According to DFT (LDA), the (11-20) CaAg2S2 surface [P-3m1, no. 164] (film 8.3 angstroms in thickness) has an EA of 4.16 eV.
According to mBEEF, Li substituting for Fe in FeB [Cmcm] (1 in 12) (remark: doubtful: it includes the strain energy of another functional's geometry) has a ΔE_sub of 0.53 eV.
At the PET-OMat-S (machine-learned potential) level, Ni2Al [Pnma, no. 62] shows an E_f of -0.52 eV per atom.
According to r2SCAN+rVV10, an Ag-for-Cd substitution in CsMg2Cd2As3 [Pmmm, no. 47] (1 in every 8 substituted) (remark: doubtful: it includes the strain energy of another functional's geometry) has a ΔE_sub of 0.97 eV.